1. Co2HfThH6 (R-3m): r2SCAN meta-GGA bare intraband plasma frequency ħω_p 2.34 eV, smallest principal value of unscreened ħω_p 2.15 eV, lowest plasmon frequency 15.46 eV, opaque-surface solar absorptance α_sol 63 %, daylight transmittance of a 10 nm film 38 %, hyperbolic bandwidth 0.00 eV
2. Al2Ir2MnCrTi2 (P-4m2): r2SCAN meta-GGA energy above hull (E_hull) 0.0 meV/atom, cohesive energy 5.44 eV per atom, ρ_calc 9.61 g/cm³, formation energy with SOC -0.746 eV per atom
3. MoAlIn2O6 (R3): r2SCAN+U shifted to the HSE06 gap refractive index n (λ → ∞) 2.10, high-frequency dielectric constant 4.42, refractive index at a wavelength of 589 nm 2.18, optical birefringence (λ → ∞) 0.058, optical anisotropy Δn (589 nm) 0.073, absorption threshold for vertical transitions at α = 1 μm⁻¹ 2.84 eV
4. AlIn2AsSe3 (Cm): r2SCAN+rVV10 mean atomic volume 27.2 Å³ per atom
5. SnGaAgSe4 (I-4): r2SCAN+rVV10 calculated VBM–CBM gap 1.21 eV; vs expt.: SnGaAgSe4 (tetragonal): band gap = 1.7 eV
6. AlNi2Y2 (Cmmm): r2SCAN meta-GGA colour parameter L* 80, CIE a* -1, CIELAB yellow-blue coordinate b* 5, CIE 1976 a,b chroma 5
7. RhPtGe2 (Pmn21): r2SCAN meta-GGA ΔEf -0.57 eV per atom
8. CrFe2Co (P4/mmm): r2SCAN meta-GGA μ_0M_s 0.70 T, P(EF) -89 %